Computed values

We ran r²SCAN on the complex formed by a C-for-O substitution and a Sn-for-Hf substitution in monoclinic hafnium dioxide (P21/c, no. 14) and found that its metastable transition level above valence band (+5/+4) is 0.19 eV, its metastable transition level above valence band (+4/+3) is 1.91 eV, its metastable transition level above valence band (+3/+2) is 1.56 eV, its metastable transition level above valence band (+2/+1) is 1.99 eV, its metastable transition level above valence band (+1/0) is 2.21 eV and its metastable transition level above valence band (0/-1) is 2.04 eV.